Calculated properties

Within r2SCAN+rVV10, AgPd₂Te₄ in Fd3̄m is found to have an Ag 4d orbital occupancy per atom of 9.8, a normalized first moment of the occupied Ag 4d projected density of states about EF of -4.80 eV, a Pd 4d orbital occupancy per atom of 9.1, a normalized first moment of the occupied Pd 4d projected density of states about EF of -3.92 eV, a Te 5s orbital occupancy per atom of 1.8 and a normalized first moment of the occupied Te 5s projected density of states about EF of -11.80 eV.

C32H16GeI4N8 in P-1 was studied in r2SCAN+rVV10, where its average Bader volume per Ge atom equals 8.6 Å³, its average Bader volume per C atom equals 9.9 Å³, its average Bader volume per N atom equals 14.7 Å³, its average Bader volume per H atom equals 6.8 Å³ and its average Bader volume per I atom equals 48.5 Å³.